Simulation summary

Hf0.5Zr0.5O2:La (Pca2₁, 6.25% cation-site substitution, 1.56% of O sites vacant for charge balance) ((001) film at +3% biaxial strain, one quasi-random Hf15Zr15La2O63 cell, uniform polarization reversal with oxygen crossing the cation planes, through Pbcm) was studied in LDA (remark: the same calculation in r2SCAN+rVV10 missed its lab check; real films switch at far lower fields), where its intrinsic coercive field from the path's steepest slope (forward) equals 15.2 MV/cm and its intrinsic coercive field from the path's steepest slope (backward) equals 14.6 MV/cm.
HfCp(NMe2)3 adsorbed on bare amorphous InGaZnO4 (coverage 0.86 per nm², intact) was studied in RPBE-D3//r2SCAN+rVV10 (remark: not checked against measurements; one small patch, and a learned potential made the glass), where its adsorption energy (negative if bound) equals -3.06 eV.
Within harmonic transition-state theory on optB88-vdW//rev-vdW-DF2, cleavage of fluorine from surface-bound SiFI, with SiI and F both staying adsorbed, on Mo3Si(110) terminated by silicon (remark: the same calculation in rev-vdW-DF2 missed its lab check on barriers; a lower path, on which other bonds change too, may exist; the barrier may be too low, as DFT didn't follow the whole path) is found to have a log10 of the forward rate constant in s⁻¹ (200 °C) of 1.1, a log10 of the forward rate constant in s⁻¹ (300 °C) of 3.1, a log10 of the forward rate constant in s⁻¹ (400 °C) of 4.5 and a log10 of the backward rate constant in s⁻¹ (300 °C, per site at unit coverages) of 5.4.
Within B2GP-PLYP-D3(BJ)//ωB97X-D3(BJ), the gas-phase dissociative ionization e⁻ + SiF2(OMe) → SiF(OMe)⁺ + F + 2 e⁻ (remark: not checked against measurements) is found to have a thermochemical threshold energy at 0 K of 13.89 eV.
rock-salt MgO with 2 Be for Mg in 16 formula units (one quasi-random cell, (111) film at 0% biaxial strain, space group Cm, pseudocubic axes a ≤ b ≤ c, single domain at 0 K and fixed strain) was studied in r2SCAN+rVV10 with PBEsol's Born charges and ε∞ (remark: this method missed its lab check; r2SCAN+rVV10 misses the rise in permittivity seen in real (Be,Mg)O films), where its lowest principal static permittivity equals 9.14, its middle principal static permittivity equals 9.75 and its highest principal static permittivity equals 10.2.
Within PBE0-D3(BJ)//ωB97X-D3(BJ), the gas-phase reaction SiHCl3 + (CH3)2NNH2 → SiCl3NHN(CH3)2 + H2 is found to have a reaction enthalpy at 298 K of -64.9 kJ/mol.
CH on the N/Ti-terminated (100) surface of TiN was studied in rev-vdW-DF2 (remark: this method missed its lab check), where its formation energy (against CH4(g) and H2(g)) equals 2.41 eV.
a free pair of neutral scandium and platinum atoms (lowest electronic state found) was studied in scalar-relativistic r2SCAN, where its energy of the next electron configuration found above the lowest (1.2 Å apart) equals 0.52 eV, its energy of the next electron configuration found above the lowest (1.3 Å apart) equals 0.19 eV, its energy of the next electron configuration found above the lowest (1.4 Å apart) equals 0.13 eV, its energy of the next electron configuration found above the lowest (1.5 Å apart) equals 0.43 eV, its energy of the next electron configuration found above the lowest (1.6 Å apart) equals 0.71 eV and its energy of the next electron configuration found above the lowest (2 Å apart) equals 0.92 eV.
Within r2SCAN+rVV10, the band of the O-H stretch of weakly hydrogen-bonded OH bonded to Si (the higher in wavenumber of 2 such; 2 modes per cell) at the reacting site after the step O-H* + HfBr4 → O-HfBr3* + HBr on (101)-oriented alpha-cristobalite SiO2 with 4.9 Q3 Si-OH surface sites per nm² (1.6 nm² cell) (remark: such values missed their lab check in r2SCAN+rVV10; the product may have lower forms) is found to have a harmonic wavenumber of the band's lowest mode of 3757 cm-1, a harmonic wavenumber of the band's highest mode of 3779 cm-1, a harmonic wavenumber (as seen by a field normal to the surface) of 3757 cm-1 and a harmonic wavenumber (as seen by a field parallel to the surface) of 3770 cm-1.
the gas-phase reaction Al(N(CH3)2)2I → Al(N(CH3)2)2 + I was studied in ωB97M(2)//PBE0-D3(BJ) (remark: not checked against measurements), where its reaction enthalpy at 298 K equals 362.4 kJ/mol.
An O atom (in C2H5O2; bonded to C, and to Si of the surface) of reacted acetic acid (turned into C2H5O2 (with H from the slab, on Si)) on hydrogen-terminated silicon (110) with one hydrogen atom on each outermost silicon atom (coverage 0.80 per nm²) was studied in r2SCAN ΔSCF on r2SCAN+rVV10 geometries (remark: other products may be lower), where its core-level O 1s binding energy (from the vacuum level of the adsorbate-free surface, calibrated to one measured line) equals 536.30 eV.
Within LAK on r2SCAN geometries, a Zn atom (bonded to 4 O; 3.34 Å from the defect) at an O vacancy holding two H (charge 0; as two H on metals; the missing O was bonded to 2 In and 2 Zn; nearest metals Zn at 2.0 Å, In at 2.1 Å, In at 2.2 Å, Zn at 2.5 Å and Zn at 3.4 Å) in In-Ga-Zn oxide (amorphous, 2:1:1 metal atomic ratio) (remark: such values missed their lab check; a learned potential made the glass) is found to have a quadrupole coupling C_Q of ⁶⁷Zn of -20.7 MHz.
Within PBEsol, Si on Al's site in a stack of amorphous Al2O3 between W(110) electrodes with 6.2 more O per nm² (3.1 Å from the electrode's outer plane at interface 1, in the amorphous Al2O3, at a site bonded to 4 O, 8.8×10¹³ per cm²) (remark: one site in one model) is found to have a number of Bader electrons that the electrode gains from the defect of 0.43 and a Bader charge of the Si atom of 3.24 e.
Within r2SCAN-D4//ωB97X-D3(BJ), the gas-phase protolysis Ni(CH2CHCH2)2 + HCOOH → Ni(CH2CHCH2)(HCOO) + CH3CHCH2 (remark: the same calculation in ωB97M-V missed its lab check on transition metals' reaction enthalpies) is found to have a reaction enthalpy at 298 K of -27.6 kJ/mol.
Within ωB97M-V//ωB97X-D3(BJ), the homogeneous gas reaction in which SiHCl3 and SiH2Cl2 swap ligands to yield SiCl4 and SiH3Cl (remark: not checked against measurements) is found to have an activation enthalpy at 298 K (from separated reactants, singlet path) of 186.5 kJ/mol.
Within PBEsol ΔSCF on r2SCAN+rVV10 geometries, an I atom (bonded to Al; one of 3 alike) of gaseous aluminium triiodide (AlI3) (isolated molecule) (remark: its lab check passed, but lacked some of these elements) is found to have a core-level I 3d5/2 binding energy (from the vacuum level, calibrated to one measured line) of 626.56 eV and a core-level I 3d5/2 binding-energy shift (relative to I bonded to H in gaseous HI) of -1.00 eV.